First-principles data

Ge1 Mg2 O6 Si1 (Cm) by rigid-ion Morse (force field) -> volume per atom 11 A^3/atom
tungsten telluride WTe2, 2D sheet by PBEsol+SOC -> calculated direct gap E_g,dir 0.876 eV
PbZn5S6 (P3m1) by PET-OMat-S (machine-learned potential) -> ΔH_f -0.7 eV atom⁻¹
Ti2GeSi3 (C2), -1.5% biaxial strain in the (001) plane by DFT-PBEsol -> volume per atom 14 A^3/atom
C1 O2 (C2) by DFT-PBEsol -> minimum first-shell distance around C 1.374 Å, maximum distance from C to its first-shell neighbors 1.413 Å
hafnium tantalum niobium carbide Hf2TaNbC4 (Imma), ordered Imma structure with 62% unlike-atom pairs by DFT-PBE -> electronic density of states near the Fermi level (within about 0.4 eV) 0.288 states/eV per atom, E − E(P2/m ordering) 8.921 meV atom⁻¹
TaV3C4 (Pm-3m) by DFT-r2SCAN -> volume per atom 10 A^3/atom
SnSi3O8 (C2/m), +1% uniaxial strain along [010] by DFT-PBE -> elastic strain energy 1.254 meV atom⁻¹, uniaxial stress (+ tensile, − compressive) 4.483 GPa
C2 Ge2 Si3 Ta1 (P3m1), external pressure of 15 GPa by DFT-PBEsol -> electronic density of states near the Fermi level (within about 0.2 eV) 0.253 states/eV per atom
rubidium oxide RbO (Fm-3m) by WC -> electronic density of states near the Fermi level (within about 0.2 eV) 3.394 states/eV per atom, mean Fermi velocity ⟨v_F⟩ 1.438 10⁵ m/s, energy per atom referenced to the P-62m structure 591.3 meV atom⁻¹
Sb4 Se3 Te3, 2D sheet, uniaxial strain ε_xx = +2.25%, x ∥ shortest lattice vector by HSE06@PBE -> calculated bandgap energy 0.9 eV
barium chromium antimonide BaCrSb2 (I4/mmm) by PET-OMat-S (machine-learned potential) -> volume per atom 31 A^3/atom